Within PBE0-D3(BJ), the gas-phase reaction Ba(OH)2 → Ba(OH) + OH (remark: not checked against measurements) is found to have a BDE at 298 K of 425.6 kJ mol⁻¹ and a reaction entropy change at 298 K, 1 bar of 128 J/(mol K).
the gas-phase reaction Mo(CO)5(py) → Mo(CO)4(py) + CO (py: pyridine) was studied in PBE0-D3(BJ) (remark: this method missed its lab check), where its BDE at 298 K equals 159.7 kJ mol⁻¹ and its reaction entropy change at 298 K, 1 bar equals 171 J/(mol K).
Within CCSD(T)//PBE0-D3(BJ), the gas-phase reaction AlHBr2 → AlBr2 + H (remark: not checked against measurements) is found to have a BDE at 298 K of 347.2 kJ mol⁻¹.
Within r²SCAN-D4//PBE0-D3(BJ), the gas-phase reaction Ga(nacnac)3 → Ga(nacnac)2 + nacnac (nacnac: N,N'-dimethyl-2,4-pentanediiminato) (remark: not checked against measurements; the program warned about an electronic state) is found to have a BDE at 298 K of 256.4 kJ mol⁻¹.
the gas-phase reaction CrBr → Cr + Br was studied in ωB97M(2)//PBE0-D3(BJ), where its BDE at 298 K equals 328.6 kJ mol⁻¹.
Within r²SCAN-D4//PBE0-D3(BJ), the gas-phase reaction ZrCl4(PMe3) → ZrCl4 + PMe3 (remark: not checked against measurements) is found to have a BDE at 298 K of 96.2 kJ mol⁻¹.
Within PBE0-D3(BJ), the gas-phase reaction ZrCl3 → ZrCl2 + Cl (remark: not checked against measurements; a ground state's spin is unsure) is found to have a BDE at 298 K of 507.2 kJ mol⁻¹ and a reaction entropy change at 298 K, 1 bar of 133 J/(mol K).
Within PBE0-D3(BJ), the gas-phase reaction Fe(guan)3 → Fe(guan)2 + guan (guan: N,N'-diisopropyl-2-dimethylamidoguanidinato) (remark: not checked against measurements; a ground state's spin is unsure) is found to have a BDE at 298 K of 158.9 kJ mol⁻¹ and a reaction entropy change at 298 K, 1 bar of 267 J/(mol K).